Simulation summary

[DD-RSH-CAM] zinc-blende CdS (F-43m), Sb on S's site (remark: an unsure finite-size correction; this method missed its lab check): transition level above valence band (+5/+3) = 0.45 eV, transition level below conduction band (+5/+3) = 2.23 eV
[LAK on r2SCAN geometries] amorphous mixed oxide of indium, gallium and zinc in the atomic proportions 2:1:2, Zn atom (bonded to 4 O; 3.06 Å from the defect) at an O vacancy (charge 0; the missing O was bonded to 2 In and 2 Zn; nearest metals In at 2.0 Å, In at 2.2 Å, Zn at 2.6 Å, Zn at 3.1 Å and In at 3.7 Å) (remark: such values missed their lab check; a learned potential made the glass; it may ionize in a larger cell): quadrupole coupling C_Q of ⁶⁷Zn = 26.3 MHz
[r2SCAN+rVV10] amorphous HfF4, ligand transfer F* + SiCl4 → Cl* + SiFCl3, which hands Cl to a top Hf atom (originally bonded to 6 F), 1.39 nm² cell (remark: not checked against measurements; one site of one small amorphous model): adsorption energy before reaction (negative if bound) = -0.52 eV, reaction energy (from the separated reactants to the separated products) = -0.36 eV, reaction energy (from the separated reactants to the adsorbed products, before desorption) = -0.83 eV, desorption energy of the gaseous product = 0.47 eV
[rev-vdW-DF2] Pt on Mo's site in free-standing monolayer 2H-MoSe2 (remark: not checked against measurements): formation energy when neutral (from fcc Pt and bcc Mo) = 3.87 eV
[r²SCAN] amorphous mixed oxide of indium, gallium and zinc in the atomic proportions 1:2:1, O atom (bonded to 1 Ga and 2 Zn; 2.93 Å from the defect) at interstitial H (charge -1; as H on metal; nearest metals Zn at 1.7 Å, Ga at 1.9 Å, Ga at 2.5 Å, Ga at 2.8 Å and Zn at 3.1 Å) (remark: not checked against measurements; a learned potential made the glass; usually not the lowest form at this charge; includes a lasting rearrangement of the glass; without the cell's charged background, about 0.2 eV higher per unit of positive charge; with the core hole its sign may differ): initial-state O 1s binding-energy shift (relative to its element's mean in the defect-free film) = -0.36 eV, initial-state O 1s binding-energy shift (relative to the same atom without the defect) = -0.11 eV
[rev-vdW-DF2] NH2/H-terminated AlN(10-10) (one NH2 on each surface Al, one H on each surface N), band of the symmetric N-H stretch of NH2 bonded to Al (one mode per cell) at the reacting site after the step N-H* + Hf(NEtMe)4 → N-Hf(NEtMe)3* + HNEtMe, 0.9 nm² cell (remark: the product may have lower forms): mean length of the stretching bonds = 1.022 Å
[RPBE//rev-vdW-DF2] the reaction RuO4* → RuO3* + O* on Al-terminated RuAl(100) precovered with 2.8 CH3CH(CH2)CH3 per nm², 1.07 nm² cell (remark: the surface itself rearranges; the layer rearranges into a higher form than its reference, and a lower one may exist; the barrier may be too high, as the path starts above the reactants' lowest state; no saddle, and the path may rise further): energy of the proposed path's top above the adsorbed reactant = 0.83 eV
[r2SCAN ΔSCF] MgO (Fm-3m), Zn on Mg's site, charge 0, atom: O with 5 Mg at 2.08 to 2.10 Å and 1 Zn at 2.13 Å, 2.1 Å from the defect (remark: such values missed their lab check): core-level O 1s binding-energy shift (relative to the perfect crystal) = -0.04 eV, initial-state part of the O 1s shift (relative to the perfect crystal) = 0.15 eV, final-state (screening) part of the O 1s shift (relative to the perfect crystal) = -0.19 eV
[PBEsol on r2SCAN geometries] Ta (Im-3m), Mn migration by the interstitial mechanism (remark: not checked against measurements; a lower path may be missing; activation energies built on it missed their lab check): migration barrier (in all three dimensions) = 0.25 eV
[RPBE on rescaled PBEsol geometries] Rh (No. 225), [011] step on the (100) surface, unreconstructed, one layer high, from the vicinal (11 -1 1) surface with terraces 14.7 Å wide (remark: such dipoles came out smaller than the few measured ones): step dipole moment per period (positive if it lowers the work function) = 0.098 D
[CCSD(T) with measured sublimation enthalpies] reaction IrCl(CO)3(g) + Al(CH3)3(g) + 1/2 H2(g) → Ir(s) + Al(CH3)2Cl(g) + 3 CO(g) + CH4(g): reaction enthalpy at 298 K = -0.51 eV
[r²SCAN] a random fcc Au0.917Pt0.083 alloy: lattice constant a = 4.107 Å, mean Au-Au bond length = 2.908 Å, mean Au-Pt bond length = 2.885 Å, mean Pt-Pt bond length = 2.870 Å
[harmonic transition-state theory on r2SCAN+rVV10//rev-vdW-DF2] the reaction HI* → H* + I* on Mo(111) (remark: the same calculation in rev-vdW-DF2 missed its lab check on barriers): log10 of the forward rate constant in s⁻¹ (200 °C) = 12.0, log10 of the forward rate constant in s⁻¹ (300 °C) = 12.2, log10 of the forward rate constant in s⁻¹ (400 °C) = 12.3, log10 of the backward rate constant in s⁻¹ (300 °C, per site at unit coverages) = -11.0, log10 of the reaction probability per collision from the gas (300 °C) = 0.0
[r2SCAN + one-dimensional multiphonon theory with HSE06 coupling] β-Ga2O3 (No. 12), substitutional carbon impurity at the oxygen site (C_O), on the O site with 3 Ga neighbours at a mean 1.91 Å, net spin 0 μB at charge +2 and 1 μB at charge +1, in a metastable form at charge +1 (remark: one charge is never the lowest (negative U); the host also self-traps holes; the repulsion is overstated; such values missed their lab check badly, and real capture can be far faster): direct multiphonon capture cross-section at 300 K (hole capture at charge +1) = 6.5e-21 cm²
[HSE06//r2SCAN+rVV10] hydroxylated wurtzite ZnO(0001), with 5.6 bridging OH per nm², after replacing 0.9 OH per nm² by Cl, 1.08 nm² cell (remark: a rebuilt layer, which a real surface needn't reach; the polar slab has an unscreened field): highest occupied level of the slab's upper half (relative to vacuum) = -5.77 eV, lowest unoccupied level of the slab's upper half (relative to vacuum) = -2.88 eV
[r2SCAN+rVV10] Si46N32C26H28 model of a-SiCN:H at 21 at% H, one Ar atom, at one cell's lowest site, centred 2.22 Å from the nearest atom of the undisturbed glass, closest contact Ar to H 2.26 Å (remark: not checked against measurements; the glass is a bond-switching model): solution energy (from the free gas, negative if bound) = 0.10 eV, zero-point correction to the solution energy = 0.02 eV
[r²SCAN] low-density a-InGaZnO4 model with ρ = 5.53 g·cm⁻³, O atom (bonded to 1 In, 1 Ga and 1 Zn; 2.99 Å from the defect) at interstitial H (charge -1; as a hydroxyl; nearest metals Zn at 2.5 Å, Ga at 2.6 Å, In at 2.7 Å, Zn at 2.8 Å and Ga at 3.0 Å) (remark: not checked against measurements; a learned potential made the glass; the structure isn't a minimum in HSE06; metals trap two of the electrons, and in HSE06 such forms are almost never as stable as charge +1; includes a lasting rearrangement of the glass; without the cell's charged background, about 0.2 eV higher per unit of positive charge; with the core hole its sign may differ): initial-state O 1s binding-energy shift (relative to its element's mean in the defect-free film) = -0.23 eV, initial-state O 1s binding-energy shift (relative to the same atom without the defect) = 0.19 eV
[PBE0-D3(BJ)//ωB97X-D3(BJ)] the gas-phase dissociation MoO2ClI → MoO2Cl + I (remark: not checked against measurements): bond dissociation energy at 0 K = 2.90 eV
[rev-vdW-DF2//r2SCAN+rVV10] clean ruthenium (0001) surface, reaction Ru(chd)(CO)3 → Ru(chd)(CO)2* + CO* (Ru(chd)(CO)3 = tricarbonyl(1,3-cyclohexadiene)ruthenium) at a full inhibitor layer of pyridine (bound by pyridine → pyridine*; 2.5 per nm²), 1.57 nm² cell (remark: not checked against measurements; the inhibitors move aside, over an unknown barrier; the top may be a constrained point on the way into the layer): transition-state energy (relative to the separated reactants) = 0.81 eV, shift of the transition-state energy by the inhibitor (inhibited less uninhibited surface, each at its best site) = 4.24 eV
[ωB97M-V//ωB97X-D3(BJ)] gas-phase dissociative electron attachment e⁻ + Nb(O)Me → NbO + CH3⁻ (remark: not checked against measurements): thermochemical threshold energy at 0 K = 2.57 eV
[r2SCAN + transition-state theory with r2SCAN vibrations] ZrAl (Cmcm), 0.2 at.% excess Al (remark: this method missed its lab check on diffusion in compounds; a lower path may exist): Arrhenius activation energy at 300 °C of the net-transport (not tracer) diffusivity of Al (along a) = 2.52 eV, log10 of the net-transport (not tracer) diffusivity of Al in cm²/s at 100 °C (along a) = -36.4, log10 of the net-transport (not tracer) diffusivity of Al in cm²/s at 300 °C (along a) = -24.5, log10 of the net-transport (not tracer) diffusivity of Al in cm²/s at 400 °C (along a) = -21.2, prefactor of the net-transport (not tracer) diffusivity of Al (along a) = 0.004 cm²/s, activation volume of the net-transport (not tracer) diffusivity of Al (along a) = 0.04 atomic volumes
[harmonic transition-state theory on rev-vdW-DF2] the reaction AlH(CH3)2Cl* + NiCl* → AlH(CH3)Cl* + Ni(CH3)Cl* on Al/Ni-terminated NiAl(110) (remark: this method missed its lab check on barriers; the path may rise further; only an estimate, as no saddle converged): log10 of the forward rate constant in s⁻¹ (200 °C, per site at unit coverages) = 7.9, log10 of the forward rate constant in s⁻¹ (300 °C, per site at unit coverages) = 8.7, log10 of the forward rate constant in s⁻¹ (400 °C, per site at unit coverages) = 9.2, log10 of the backward rate constant in s⁻¹ (300 °C, per site at unit coverages) = 0.9
[r²SCAN] P21/c phase of ZrO2, clamped to the polar phase's (101) plane at -1% biaxial strain, in its own lowest orientation (remark: not checked against measurements; the monoclinic phase is strongly distorted): shortest edge of the pseudocubic cell = 5.021 Å, middle edge of the pseudocubic cell = 5.203 Å, longest edge of the pseudocubic cell = 5.512 Å
[LAK on r2SCAN geometries] amorphous indium gallium oxide with an atomic In:Ga ratio of 2:1, O atom (bonded to 4 In; 2.66 Å from the defect) at interstitial H (charge -1; as a hydroxyl; nearest metals In at 2.4 Å, In at 2.6 Å, In at 2.7 Å, In at 2.8 Å and Ga at 3.1 Å) (remark: such values missed their lab check; a learned potential made the glass; metals trap two of the electrons, and in HSE06 such forms are almost never as stable as charge +1; the sign means little, as η is near 1): quadrupole coupling C_Q of ¹⁷O = -2.53 MHz